DFT results

formula, space group, system, observed, method, remark, result
Pt, Fm-3m, -, bulk modulus 278.3 GPa (fcc), PBE, -, K0 247 GPa
Hg1 Se1 Sn1 Te1, P4/mmm, -, -, PET-MAD-S 1.6 (machine-learned potential), -, cell volume per atom 27.9 Å3/atom
Mg3 P4 Y2, P-43m, lattice parameters set to Mg3Y2As4 values, -, HSE06@PBE, -, theoretical minimum direct energy gap 2.588 eV
Cd2 I1 Sb1, -, isolated sheet, -, PBE+D3(BJ), doubtful: it includes the strain energy of another functional's geometry, ΔEf -0.12 eV atom⁻¹